Calculated properties

## stannite Cu2ZnGeSe4 in I-42m, -1% equibiaxial strain in (001)
r²SCAN results
lattice constant a: 5.523 Å
lattice constant c: 11.32 Å
density: 5.586 g/cm³
mean distance to the nearest neighbour: 2.400 Å
shortest distance from Zn to its first shell of neighbours: 2.466 Å
longest distance from Zn to its first shell of neighbours: 2.466 Å
experiment: unstrained Cu2ZnGeSe4 (stannite, I-42m): a = 5.622, c = 11.06 Å (300 K); unstrained Cu2ZnGeSe4 (tetragonal stannite, I-42m): density 5.5 g/cm³ (observed)

## monoclinic MgZn3Se2Te2 in Pm
PET-OMat-S (machine-learned potential) results
volume: 27.5 Å³ per atom

## orthorhombic InGa2AlAs4 in Pmm2
evGW0@r²SCAN results
theoretical smallest direct gap: 1.485 eV

## MgHfIr2 in Fm-3m
r²SCAN results
density of states within about 0.2 eV of the Fermi level: 0.064 states/eV per atom
shear modulus (Hill average): 110.0 GPa
Young's modulus (Hill average): 280.1 GPa
elastic constant C11: 335.2 GPa
elastic constant C12: 141.5 GPa
elastic constant C44: 119.8 GPa

## Mg4InGaNb2N8 in Pm
r²SCAN results
density: 4.569 g/cm³
mean distance to the nearest neighbour: 1.993 Å
lattice constant a: 5.303 Å
lattice constant b: 6.749 Å
lattice constant c: 5.885 Å
β of the conventional cell: 90.01 °

## Pb2SSe in C2/m, -3% biaxial strain in the (001) plane, other dimensions held
PET-OMAD-S (machine-learned potential) results
energy relative to the unstrained cell: 21.04 meV/atom
mean in-plane stress, positive in tension: -4.489 GPa

## CsH2N in Cm, +1% biaxial strain in the (100) plane
HSE results
theoretical smallest direct gap: 3.150 eV
energy relative to the unstrained cell: 0.058 meV/atom
mean in-plane stress, positive in tension: 0.155 GPa

## monoclinic Ba2V3O9 in P2_1, +1% equibiaxial strain in (001)
GGA-PBEsol results
net moment: 0.07 μB per atom